crystal & system & method & shorter of the two new Ge-O bond lengths in the product [angstrom] & new Ge–O bond length in the final state, longer of the two [angstrom] \\
\hline
Ge(110) with a monolayer of H (one on each outermost Ge atom) & etch step (*Ge)(*GeH)2GeH + N2O(g) → (*GeH)2GeH-O-*Ge + N2(g) (N2O inserting O into the Ge-Ge back bond), 1.36 nm² surface cell & r2SCAN+rVV10 & 1.78 & 1.80 \\